1. gallium vacancy near the heterointerface of pseudomorphic Al0.5Ga0.5N grown on GaN(0001), 1.6 Å into the GaN from interface 2, the N face, (000-1), of GaN against Al0.5Ga0.5N, at a site bonded to 4 N: HISS (remark: one site in one model; a metastable level in HSE06; a broken-symmetry spin state; the same calculation in HSE06 missed its lab check) trap energy E_T − E_V for the +1/0 transition, with respect to the GaN valence band 1.25 eV
2. a Ga vacancy near the interface of pseudomorphic Al0.25Ga0.75N on GaN(0001), 4.2 Å into the Al0.25Ga0.75N from interface 1, the Ga face, (0001), of GaN against Al0.25Ga0.75N: r²SCAN (remark: one site in one model; one charge is only metastable; the defect moves or rebonds away from this site; a broken-symmetry spin state; the same calculation in HSE06 missed its lab check) trap energy E_T − E_V for the +2/+1 transition, with respect to the GaN valence band -0.31 eV
3. V_O–N complex near the Al2SiO5/GaN(0001) interface, 0.8 Å into the amorphous Al2SiO5 from interface 1, the Ga face, (0001), of GaN against Al2SiO5: TASK (remark: one site in one model; one charge is only metastable; the glass itself may hold the carrier; the same calculation in HSE06 missed its lab check) trap energy E_T − E_V for the +3/+2 transition, with respect to the GaN valence band -0.69 eV
4. vacant N site near the boundary between HfO2 and GaN(0001), 0.9 Å into the GaN from interface 2, the N face, (000-1), of GaN against HfO2, at a site bonded to 3 Ga + 1 Hf: r²SCAN (remark: one site in one model; one charge is only metastable; the defect moves or rebonds away from this site; includes a wider rearrangement of the stack; the same calculation in HSE06 missed its lab check) trap energy E_T − E_V for the +3/+2 transition, with respect to the GaN valence band 2.44 eV, trap energy E_T − E_V for the +2/+1 transition, with respect to the GaN valence band 2.40 eV